Simulation summary

cubic Y2PdAg (space group Fm-3m, No. 225)
functional: WC
calculated band gap: 0.0 eV

cubic NiRhPdGa (space group F-43m, No. 216), (001) in-plane biaxial strain of +1%
functional: PBEsol+DMFT
calculated band gap: 0.0 eV